DFT results

compound & symmetry & system & method & remark & result \\
\hline
tetragonal zircon BiVO$_{4}$ & - & $\mathrm{Re_{V}}$ center, 1-in-6 replacement & DFT (r2SCAN) & doubtful: differences from other cells or methods may come from unequal k-meshes, smearings or other settings & maximum local spin moment 0.817 μB \\
MgMnGe(100) & P4/nmm & 7.7 Å thick film & DFT-PBEsol & - & mean NN distance 2.523 Å; height difference between the highest and lowest nuclei in the film 5.990 Å; shortest interatomic distance d$_{min}$ 2.392 Å \\